Computed values

* lone Hf atom on a substrate-free pristine 1T-SnS$_2$ single layer, adatom binding site, substrate supercell of 48 atoms: r²SCAN+rVV10 (remark: the spin state depends on the k-mesh) HOMO energy relative to the vacuum level on the atom's side -5.00 eV, lowest unoccupied molecular orbital (LUMO) energy with respect to the vacuum on the atom's side of the sheet -4.88 eV
* metathesis reaction Hf(CH$_3$O)$_4$ + BH$_3$ → HfH(CH$_3$O)$_3$ + BH$_2$OCH$_3$ in the gas phase: collision-limit rate theory on ωB97M-V//ωB97X-D3(BJ) (remark: not checked against measurements; no saddle was found, and the real rate may be far lower; the pair may be trapped as a complex) upper bound on log₁₀(k$_∞$/k$_{coll}$) at 100 °C -0.1
* technetium–ruthenium neutral-atom pair in isolation, lowest state found, impact parameter b = 0, vs. E$_{cm}$: scalar-relativistic Hartree-Fock (remark: not checked against measurements) minimum interatomic separation R$_{min}$ in a collision at 10 eV 1.621 Å, minimum interatomic separation R$_{min}$ in a collision at 30 eV 1.366 Å, minimum interatomic separation R$_{min}$ in a collision at 100 eV 1.123 Å, minimum interatomic separation R$_{min}$ in a collision at 300 eV 0.908 Å, minimum interatomic separation R$_{min}$ in a collision at 1000 eV 0.684 Å, minimum interatomic separation R$_{min}$ in a collision at 3000 eV 0.4848 Å
* the gas-phase reaction Cu(iPr-amd) → Cu(CH3) + CH3CH(CH3)NC(CH3)NCHCH3, iPr-amd: N,N'-diisopropylacetamidinate: ωB97M-V//PBE0-D3(BJ) (remark: not checked against measurements) Δ$_r$H(298 K) 135.1 kJ/mol
* H/Si(001)-(2×1), H-covered everywhere but the reaction site, reaction GeH4(g) → GeH3* + H* (dissociative adsorption; GeH3 goes to the Ge atom and H to the Si atom) at the two atoms of one dimer (bare Si and bare Ge), lateral cell area of 2.36 nm²: HSE06-D3(BJ)//r²SCAN+rVV10 (remark: not checked against measurements) energy of adsorption before reaction, with negative values for bound states -0.47 eV, energy of the product relative to the separated reactants -2.35 eV
* alpha-As$_2$Se$_3$, Zn$_\text{i}$ defect: HSE (remark: a further charge may be stable; a lower state may be missing; this method missed its lab check) most positive thermodynamically stable charge state 2 e, lowest stable charge state q 0.00 e
* gallium–arsenic neutral-atom pair in isolation, lowest state found, classical two-body scattering using the repulsive portion of V(R), COM collision energy: scalar-relativistic MP2 (remark: not checked against measurements) momentum-transport cross section for collisions at 100 eV 3.67 Å², momentum-transport cross section for collisions at 300 eV 2.34 Å²
* gaseous N2O⁺, doublet, cation of: nitrous oxide: ωB97X-D3(BJ) zero point energy (ZPE) 0.252 eV
* the gas-phase dissociative ionization e⁻ + Hf(OMe)4(NCMe) → Hf(OMe)3(NCMe) + OCH3⁺ (rearranged) + 2 e⁻, NCMe: acetonitrile: B2GP-PLYP-D3(BJ)//ωB97X-D3(BJ) (remark: not checked against measurements) thermodynamic energy threshold E$_{thr}$ at 0 K 11.56 eV
* CF$_2$I⁺ formation from gas-phase CF$_2$ClI (e⁻ + CF$_2$ClI → CF$_2$I⁺ + Cl + 2e⁻): B2GP-PLYP-D3(BJ)//ωB97X-D3(BJ) (remark: this method's mean absolute error is over its lab check's limit) thermodynamic energy threshold E$_{thr}$ at 0 K 11.35 eV
* W(110)–monoclinic HfO$_2$(010)–W(110) junction with O added at an areal density of 5.6 nm⁻², added N atom (bonded to 2 W at 2.03 to 2.14 Å and 2 Hf at 2.13 to 2.15 Å; 1.7 Å into the monoclinic HfO2(010) from the electrode's outer plane) at N on O's site (1.7 Å into the monoclinic HfO2(010) from the electrode's outer plane) in a stack: r²SCAN (remark: one small model of the interface) nitrogen net charge from Bader partitioning of the ground-state density -1.60 e, number of extra electrons on the core-ionised atom in bands within approximately 1 eV of the Fermi level -0.01
* the gas-phase dissociative electron attachment e⁻ + SiH3OO → O2 + SiH3⁻, parent molecule: silylperoxyl radical: B2GP-PLYP-D3(BJ)//ωB97X-D3(BJ) (remark: not checked against measurements) thermodynamic energy threshold E$_{thr}$ at 0 K 0.73 eV
* uncovered Co(0001) surface, etch step HCl(g) → Cl (on 3 Co) + H (on 3 Co) (HCl breaking its H-Cl bond), A = 0.84 nm² per surface cell: RPBE//r²SCAN+rVV10 (remark: not checked against measurements) energy of adsorption before the reaction step (negative if bound) 0.07 eV, E(product) − E(separated reactants) -1.28 eV
* reaction CH$_2$C* + O* → CHC* + OH* on the Mo(321) surface: harmonic transition-state theory on optB88-vdW//rev-vdW-DF2 (remark: the same calculation in rev-vdW-DF2 missed its lab check on barriers) lg(k$_f$/s⁻¹) at 200 °C, site-normalised, unit coverages 0.0, lg(k$_f$/s⁻¹) at 300 °C, site-normalised, unit coverages 2.4, lg(k$_f$/s⁻¹) at 400 °C, site-normalised, unit coverages 4.0, log₁₀(k_−1/s⁻¹), reverse step, per site with θ = 1 for each reacting adsorbate, T = 300 °C 2.6
* amorphous ternary oxide containing indium and zinc in a mole ratio of 1 to 3, H atom (of a hydroxyl; nearest O at 0.976 and 2.03 Å; its O has Zn at 2.09 Å (which has 4 O), Zn at 2.13 Å (5 O), In at 2.19 Å (6 O)) at interstitial H (charge -1; as a hydroxyl; nearest metals Zn at 2.3 Å, Zn at 2.5 Å, Zn at 2.6 Å, In at 2.7 Å and Zn at 3.0 Å): r²SCAN (remark: such values missed their lab check, which had only other elements; a learned potential made the glass; it may ionize in a larger cell; metals trap two of the electrons, and in HSE06 such forms are almost never as stable as charge +1) C_Q(²H) 0.269 MHz, asymmetry parameter η of the electric field gradient tensor 0.04
* P42/nmc tetragonal ZrO$_2$ containing 6.25% aluminum and 3.12% tungsten on the metal sites, zero pressure, one Zr$_{29}$Al$_2$WO$_{64}$ SQS: LDA (remark: not checked against measurements; the tetragonal cell is distorted, and is tetragonal only on average) shortest edge length of the pseudo-cubic unit cell 5.015 Å, middle pseudocubic lattice parameter 5.023 Å, long-axis lattice parameter of the pseudocubic cell 5.153 Å
* a-ZrO$_2$, reaction Zr-O + H2O → Zr-OH + H-O of one molecule with one Zr-O bond, one representative bond, d(Zr–O) = 2.05 Å, forming ∠Zr–O–Zr = 99° and 125°, attacked Zr bound to 6 O, leaving O to 3 Zr: rev-vdW-DF2 on r²SCAN+rVV10 geometries (remark: not checked against measurements; a learned potential made the glass; other bonds change too; the search is unsure in glasses with a metal) energy of the pre-reaction complex relative to the gas-phase molecule and the bare glass 1.03 eV
* amorphous InGaZnO_x (In/Ga/Zn molar ratio 1/3/2), O atom (of a hydroxyl; neighbours Ga at 1.97 Å (which has 4 O), Zn at 2.00 Å (4 O), Zn at 2.08 Å (4 O); H at 1.013 Å; 1.01 Å from the defect) at interstitial H (charge +1; as a hydroxyl; nearest metals Ga at 2.5 Å, Zn at 2.6 Å, Zn at 2.6 Å, Zn at 2.7 Å and Zn at 2.7 Å), broadening = 1 eV, energy calibrated to expt. ZnO peak: r²SCAN with half a core hole (remark: not checked against measurements; a learned potential made the glass) peak absorption cross section at the oxygen K edge (1st peak out of 3) 1.05 Mb, oxygen K-edge photoabsorption cross section at peak 2 of 3 1.29 Mb, oxygen K-edge X-ray absorption cross section at peak 3 of 3 0.69 Mb
* the gas-phase reaction RuO4 + Si(OOH)(OSiH3)3 → RuO3(OOSi(OSiH3)3)(OH), second reactant: a molecular model of a hydroperoxide; surface modeled: silica: ωB97X-D3(BJ) (remark: a species has a lower, rearranged form) ΔS$_r$(T = 298 K, P = 1 bar) -188.6 J/(mol K), reaction zero-point energy change ΔE$_{ZPE}$ 5.8 kJ/mol
* freestanding (110)-oriented monoclinic HfO$_2$ (P21/c) thin film with a thickness of 8 cation layers, with 1 NH in place of 1 O per face in a 38 Å² surface unit cell: r²SCAN+rVV10 (remark: the same calculation in HSE06 missed its lab check; sensitive to the arrangement of H; the k-mesh can miss a band edge) ionization energy from the bulk VBM averaged over both surfaces 5.91 eV
* gaseous Rh(O2CH)⁻, quartet, anion of: (formato)rhodium: ωB97X-D3(BJ) (remark: a ground state's spin is unsure) charge on the Rh atom from Hirshfeld population analysis (HPA) -0.33 e, Hirshfeld charge on the formato ligand -0.67 e, spin population (Hirshfeld) of the rhodium atom 2.89, Hirshfeld spin population on the formato ligand 0.11
* α-quartz SiO$_2$, (Ge$_\text{Si}$–Vac$_\text{O}$) defect complex, q = 0: r²SCAN (remark: such values missed their lab check) oxygen 1s initial-state core-level shift (CLS) in binding energy with respect to the pristine crystal, for the one atom with the lower value among 2 inequivalent types 2.1 Å from the center of the defect -0.24 eV, initial-state chemical shift of the oxygen 1s binding energy, referenced to the perfect lattice, for the atom with the higher value of 2 distinct kinds lying 2.1 Å from the centre of the defect -0.17 eV, defect-induced change in the 1s binding energy of one oxygen atom 2.2 Å from the center of the defect (initial-state model, relative to the perfect crystal) -0.36 eV, oxygen 1s initial-state core-level shift (CLS) in binding energy with respect to the pristine crystal, for the one atom with the lower value among 2 inequivalent types 2.8 Å from the center of the defect 0.28 eV, initial-state chemical shift of the oxygen 1s binding energy, referenced to the perfect lattice, for the atom with the higher value of 2 distinct kinds lying 2.8 Å from the centre of the defect 0.35 eV, defect-induced change in the 1s binding energy of one oxygen atom 2.9 Å from the center of the defect (initial-state model, relative to the perfect crystal) 0.39 eV
* bare Cu(111), reaction [C6H4N3]* + Hf(NMe2)4 → NMe2* + [C6H4N3]Hf(NMe2)3* (Hf(NMe2)4 = tetrakis(dimethylamido)hafnium) at a full inhibitor layer of benzotriazole (bound by benzotriazole → C6H4N3* + ½ H2; 4.7 per nm²), less one molecule per cell,, 1.48 nm² cell: rev-vdW-DF2//r²SCAN+rVV10 (remark: not checked against measurements) energy change of reaction from isolated reactants to adsorbed products 0.92 eV
* Ti$_2$CN (#141), Si diffusion by exchange with a vacancy, ordered compound, not a random alloy, X_Ti–V_Ti pair (X = migrating atom): PBEsol on r²SCAN geometries (remark: the same calculation in r2SCAN missed its lab check) Q at fixed vacancy concentration 3.89 eV